First-principles data

mTASK run on Si2SeS in P1 finished: effective mass of electrons = 0.33 m_e
r2SCAN+rVV10 run on CoAsTe in P2_13 finished: effective mass of electrons = 5.79 m_e
r²SCAN run on ordered Na0.75Li0.25O in Cm finished: effective mass of electrons = 0.98 m_e
LDA run on GaSBr in Pmn2_1 finished: effective mass of electrons = 0.29 m_e
HLE17 run on AgBGeO4 in I-4 finished: effective mass of electrons = 0.46 m_e
optB88-vdW run on Ge2STe in Pmc21, sheet, 2 layers (remark: doubtful) finished: effective mass of electrons = 0.18 m_e
GGA-PBEsol run on Bi2S2Se in Immm (remark: doubtful) finished: effective mass of electrons = 0.16 m_e
HSE06 run on TlHF2 in C2/m finished: effective mass of electrons = 0.57 m_e